DFT results

According to r2SCAN+rVV10, zirconium tritelluride (P2$_1$/m, #11) (absolute temperature 300 K) has a median phonon MFP for thermal transport of 37 nm, a median group velocity v$_g$ of the heat carriers of 1.8 km/s and a κ-weighted median phonon relaxation time of 18 ps.